With r²SCAN, we obtain for an In atom (neighbours O at 2.06, 2.10, 2.13, 2.18 and 2.21 Å; nearest metal Zn at 3.09 Å; 2.35 Å from the defect) at an O vacancy (charge +1; the missing O was bonded to 2 In, 1 Ga and 1 Zn; nearest metals Zn at 2.2 Å, In at 2.3 Å, In at 2.3 Å, Ga at 2.5 Å and Zn at 3.3 Å) in a-InGaZnO4 (remark: not checked against measurements; a learned potential made the glass; the structure isn't a minimum in HSE06; it may ionize in a larger cell; this method's Ga and In couplings were 30 to 70% too small in two measured radicals; the isotropic part lacks core polarization; this form is never the stable one in HSE06) an isotropic ¹¹⁵In hyperfine coupling of 140 MHz, a principal ¹¹⁵In hyperfine value (smallest in size) of 139 MHz, a principal ¹¹⁵In hyperfine value (middle in size) of 139 MHz and a principal ¹¹⁵In hyperfine value (largest in size) of 142 MHz.